Computed values

When a 2D form of ordered InTe$_{0.5}$Se$_{0.5}$ is calculated with PBE, the average nearest-neighbor distance ⟨d$_{NN}$⟩ is 2.771 Å, the thickness between the outermost atoms is 5.473 Å, the cell parameter a is 4.219 Å and the average nearest-neighbor distance at the 4-coordinate In site is 2.787 Å.
We ran PBEsol on FeMnNi$_{5}$Pt (Immm) (+2% uniaxial deformation along [001], cell otherwise fixed) and found that its average nearest-neighbor distance ⟨d$_{NN}$⟩ is 2.532 Å, its shortest Ni nearest-neighbour distance is 2.532 Å and its longest Ni–X distance (X = first-shell neighbor) is 2.554 Å.
We ran PBE on HfO$_{8}$RuTi$_{2}$ (P422) (with the lattice vectors of HfGeTi$_{2}$O$_{8}$) and found that its average nearest-neighbor distance ⟨d$_{NN}$⟩ is 1.963 Å and its average nearest-neighbor distance at the 8-coordinate Ru site is 2.141 Å.
When a 2D form of Nb$_{2}$PdS$_{6}$ (in-plane strain: -2%, biaxial) is calculated with PBEsol, the average nearest-neighbor distance ⟨d$_{NN}$⟩ is 2.378 Å, the thickness between the outermost atoms is 3.730 Å, the shortest S nearest-neighbour distance is 2.310 Å and the longest S–X distance (X = first-shell neighbor) is 2.572 Å.